Simulation summary

With r2SCAN, we obtain for NaAuPbTe$_{2}$ (space group P2/c, No. 13) a mean distance from Na to its 8 nearest neighbours of 3.241 Å.